First-principles data

Within r2SCAN, Si-site P neighboring a Si vacancy in 4H-silicon carbide (No. 186) (hk configuration on Si sites, total magnetic moment 1 μ_B for q = -2 and 0 μ_B for q = -3) (remark: this method missed its lab check) is found to have a trap level E_t − E_v (3−/2−) of 2.38 eV and a trap depth E_c − E_t (3−/2−) of 0.22 eV.